Computed values

RhCl(PF3)2 adsorbed on Rh(211) precovered with 7.9 CH3 per nm², 1.78 nm² cell by optB88-vdW//rev-vdW-DF2 (remark: the same calculation in rev-vdW-DF2 missed its lab check on clean surfaces; the layer rearranges into a higher form than its reference, and a lower one may exist; a pose with a barely broken bond is lower; an adsorbed state may be short-lived; the search may have missed a lower arrangement of the layer) → energy of adsorption (negative = exothermic) -0.76 eV